DFT results

When the SiH(a) → H(a) + Si(a) dissociation step on the Ru(101̄1) facet is calculated with optB88-vdW//rev-vdW-DF2 (remark: not checked against measurements), the reaction energy with each species adsorbed separately is -0.27 eV.
We ran rev-vdW-DF2 on N₂H₄* dissociation to NH₂NH* + H* on F/Mo(110) with 7.1 F atoms/nm² (periodic surface cell of 1.12 square nanometres) (remark: not checked against measurements; the layer rearranges into a higher form than its reference, and a lower one may exist) and found that its reaction energy with each species adsorbed separately is -0.63 eV.
We ran HSE06-D3(BJ)//r2SCAN+rVV10 on the reaction MoH(C5H5)2* + H2 → MoH2(C5H5)2* + H* (with that H on an atom that held the fragment) on amorphous SiO2 with 4.1 OH per nm², carrying the product of O-H* + MoCp2H2 → O-MoH(C5H5)2* + H2 (1.45 nm² periodic slab model) (remark: not checked against measurements; a product has no bond to the surface, and might desorb; one patch of a glass that a learned potential made; other bonds change too; the precursor's own reaction is doubtful; the slab has a lower form) and found that its energy change of reaction from isolated reactants to adsorbed products is -0.48 eV.